First-principles data

- alpha-V2O5 in Pmmn, +3% shear strain between [001] and [010]: PBEsol orientationally averaged effective hole mass (harmonic average) 2.913 m₀, E_strain 1.181 meV/atom, shear stress 0.996 GPa
- Cd7S2Se2Te3 in R3m: r2SCAN orientationally averaged effective hole mass (harmonic average) 0.277 m₀